HSE06-D3(BJ)//r²SCAN+rVV10 with a ωB97M-V cluster correction predicts that the etch step (*O)2SiF2 + CF3(g) → (*O)SiF2• + *OCF3 (CF3• breaking the Si-O back bond, from the O side; once the site has reacted with 1 HF) on SiO2(101) (α-cristobalite, 4.9 F/nm²) (computational cell spanning 1.63 nm² in the surface plane) (remark: r2SCAN+rVV10 missed its lab check on barriers; a lower path may exist; other bonds change too; semilocal DFT tends to lower or remove radicals' barriers) has an E(TS) − E(adsorbed reactants) of 2.89 eV, a barrier height relative to the separated reactants of 2.74 eV, a backward activation energy Ea,b of 2.71 eV and an overall energy barrier (largest rise from any state to a later one) of 2.89 eV.